formula & system & method & remark & result \\
\hline
(0001)-oriented β-Si$_3$N$_4$ with surface concentrations of 6.0 × 10¹⁴ NH$_2$/cm² and 6.0 × 10¹⁴ NH/cm² & Zr atom (in Cl3Zr; bonded to 3 Cl, and to 4 N of the surface) of the adsorbed product of the step N-H* + ZrCl4 → N-ZrCl3* + HCl, adsorbed at an areal density of 0.67/nm² & r²SCAN+rVV10 & the product may have lower forms & min. Zr-Cl bond distance 2.46 angstrom; maximum Zr–Cl bond length 2.54 angstrom; min. Zr-N bond length (to surface) 2.11 angstrom; length of the longest bond from zirconium to surface nitrogen 2.53 angstrom; vertical distance above the highest heavy atom of the adsorbate-free surface 0.7 angstrom \\
dimerized Si(100) (2×1) with a monolayer of F, one on each dimer atom & Zr atom (in Cl3Zr; bonded to 3 Cl, and to 3 F of the surface) of reacted ZrCl4 (split into Cl3FZr (with F from the slab, on F) and Cl (on Si)), adsorbed at an areal density of 0.85/nm² & r²SCAN+rVV10 & other products may be lower & min. Zr-Cl bond distance 2.33 angstrom; maximum Zr–Cl bond length 2.35 angstrom; min. Zr-F bond length (to surface) 1.94 angstrom; length of the longest bond from zirconium to surface fluorine 2.63 angstrom; vertical distance above the highest heavy atom of the adsorbate-free surface 1.4 angstrom \\
clean AlN(10-10) surface & Zr atom (bonded to 4 Cl, and to 2 N of the surface) of intact adsorbed ZrCl4, adsorbed at an areal density of 1.08/nm² & r²SCAN+rVV10 & - & min. Zr-Cl bond distance 2.63 angstrom; maximum Zr–Cl bond length 2.69 angstrom; Zr–N(surf) bond length 2.09 angstrom; vertical distance above the highest heavy atom of the adsorbate-free surface 1.5 angstrom \\
bare, unpassivated (001) surface of the C54 polymorph of TiSi$_2$ & Zr atom (bonded to 4 Cl, and to 2 Si and 2 Ti of the surface) of intact adsorbed ZrCl4, adsorbed at an areal density of 0.64/nm² & r²SCAN+rVV10 & the thin slab distorts; the surface is metastable, as it has a lower form; partly dissociated, with a bond stretched by over 18% & min. Zr-Cl bond distance 2.51 angstrom; maximum Zr–Cl bond length 2.77 angstrom; Zr–Si(surf) bond length 2.58 angstrom; Zr–Ti(surf) bond length 3.16 angstrom; vertical distance above the highest heavy atom of the adsorbate-free surface 2.1 angstrom \\